{"formula": "ordered Ga₀.₅Al₀.₅As", "sg": "P3m1, #156", "case": "neutral vacancy on the Al sublattice (V_Al) (site 2 of 3), 36-atom cell, from the pure elements", "xc": "DFT (PBEsol)", "formation energy [eV]": 3.7}
{"formula": "YIn₃", "sg": "C2/m, #12", "case": "neutral In-on-Y antisite (In_Y) (site 2 of 2), 36-atom cell, In-rich", "xc": "r2SCAN meta-GGA", "formation energy [eV]": 0.5}
{"formula": "Y2Fe3Al", "sg": "P63/mmc", "case": "neutral H interstitial, 36-atom cell, from the pure elements", "xc": "DFT (PBEsol)", "formation energy [eV]": -0.8}
{"formula": "Ba2Pt5Ga4", "sg": "Fmmm", "case": "neutral Ba vacancy, 33-atom cell, from the pure elements", "xc": "HSE06 hybrid DFT", "remark": "doubtful: it includes the strain energy of another functional's geometry", "formation energy [eV]": 2.7}
{"formula": "ordered CdS₀.₇₅Te₀.₂₅", "sg": "Pm, #6", "case": "neutral S-on-Te antisite (S_Te), 32-atom cell, from the pure elements", "xc": "DFT (PBEsol)", "formation energy [eV]": -0.7}
{"formula": "VMo2TaS8", "sg": "Imm2", "case": "neutral Ta-on-Mo antisite, 24-atom cell, from the pure elements", "xc": "HSE06+D3(BJ)", "remark": "doubtful: it includes the strain energy of another functional's geometry", "formation energy [eV]": -0.8}
{"formula": "Y2Pd5Ag", "sg": "I4/mmm", "case": "neutral Y-on-Ag antisite, 32-atom cell, from the pure elements", "xc": "PET-OMat-S (machine-learned potential)", "formation energy [eV]": 0.6}
{"formula": "Sc₄Ru₃Pd", "sg": "P4/mmm, #123", "case": "neutral vacancy on the Ru sublattice (V_Ru) (site 1 of 3), 32-atom cell, from the pure elements", "xc": "r²SCAN-L", "remark": "doubtful: it includes the strain energy of another functional's geometry", "formation energy [eV]": 1.8}
{"formula": "ZrTaC₂", "sg": "P3m1, #156", "case": "neutral vacancy on the C sublattice (V_C) (site 3 of 6), 36-atom cell, from the pure elements", "xc": "r2SCAN meta-GGA", "formation energy [eV]": 0.8}
{"formula": "In₈P₃AsSb₄", "sg": "Pm, #6", "case": "neutral vacancy on the In sublattice (V_In) (site 7 of 8), 32-atom cell, from the pure elements", "xc": "DFT-LDA", "remark": "doubtful: it includes the strain energy of another functional's geometry", "formation energy [eV]": 3.2}
{"formula": "Y4ZrN5", "sg": "I4/m", "case": "neutral Y vacancy, 30-atom cell, from the pure elements", "xc": "DFT (PBEsol)", "formation energy [eV]": 5.5}
{"formula": "CaAu₂Zn₅", "sg": "Immm, #71", "case": "neutral Au-on-Zn antisite (Au_Zn) (10-fold site), 24-atom cell, from the pure elements", "xc": "HSE06 hybrid DFT", "remark": "doubtful: it includes the strain energy of another functional's geometry", "formation energy [eV]": -0.2}
{"formula": "La3InSn3", "sg": "P-1", "case": "neutral La vacancy (7-fold site), 28-atom cell, from the pure elements", "xc": "DFT-LDA", "remark": "doubtful: it includes the strain energy of another functional's geometry", "formation energy [eV]": 3.2}
{"formula": "ordered GeSe₀.₅Te₀.₅", "sg": "R3m, #160", "case": "neutral Ge-on-Se antisite (Ge_Se), 28-atom cell, from the pure elements", "xc": "N12", "remark": "doubtful: it includes the strain energy of another functional's geometry", "formation energy [eV]": 1.7}
{"formula": "Ti5O", "sg": "C2/c", "case": "neutral O interstitial, 36-atom cell, Ti-rich", "xc": "MACE-MPA-0 (machine-learned potential)", "formation energy [eV]": 0.3}
{"formula": "ordered CdS₀.₆Te₀.₄", "sg": "Cm, #8", "case": "neutral Cd-on-Te antisite (Cd_Te) (site 1 of 2), 30-atom cell, from the pure elements", "xc": "PET-MAD-S 1.6 (machine-learned potential)", "formation energy [eV]": 2.9}
{"formula": "ordered Cd₀.₈Zn₀.₂Te", "sg": "Cm, #8", "case": "neutral vacancy on the Cd sublattice (V_Cd) (site 4 of 4), 30-atom cell, from the pure elements", "xc": "AM05", "remark": "doubtful: it includes the strain energy of another functional's geometry", "formation energy [eV]": 2.5}
{"formula": "InGa₂Te₃", "case": "neutral vacancy on the Te sublattice (V_Te) (site 6 of 6) in a sheet, 36-atom cell, from the pure elements", "xc": "DFT (PBEsol)", "formation energy [eV]": 1.7}
{"formula": "Ga6N5As", "sg": "Cm", "case": "neutral Ga vacancy (site 2 of 6), 24-atom cell, from the pure elements", "xc": "r²SCAN+SOC", "remark": "doubtful: it includes the strain energy of another functional's geometry", "formation energy [eV]": 2.0}
{"formula": "ordered Hf₀.₂₅Zr₀.₇₅P", "sg": "P3m1, #156", "case": "neutral vacancy on the P sublattice (V_P) (site 3 of 4), 32-atom cell, from the pure elements", "xc": "OFR2", "remark": "doubtful: it includes the strain energy of another functional's geometry", "formation energy [eV]": 4.1}
{"formula": "TiTaCr4", "sg": "F-43m", "case": "neutral Ti vacancy, 24-atom cell, from the pure elements", "xc": "DFT (PBEsol)", "formation energy [eV]": 5.2}
{"formula": "Bi₂Sb₄S₂Te₇", "sg": "P3m1, #156", "case": "neutral vacancy on the Sb sublattice (V_Sb) (site 3 of 4), 45-atom cell, from the pure elements", "xc": "vdW-DF-cx", "remark": "doubtful: it includes the strain energy of another functional's geometry", "formation energy [eV]": 1.7}
{"formula": "Ca₃Ag₂Al₉", "sg": "C2/m, #12", "case": "neutral N interstitial (Nᵢ), 28-atom cell, from the pure elements", "xc": "MS-PBEl", "remark": "doubtful: it includes the strain energy of another functional's geometry", "formation energy [eV]": -0.6}
{"formula": "VNi₂Al₃", "sg": "P4/mmm, #123", "case": "neutral vacancy on the Al sublattice (v_Al) (13-fold site), 24-atom cell, from the pure elements", "xc": "DFT-LDA", "remark": "doubtful: it includes the strain energy of another functional's geometry", "formation energy [eV]": 3.4}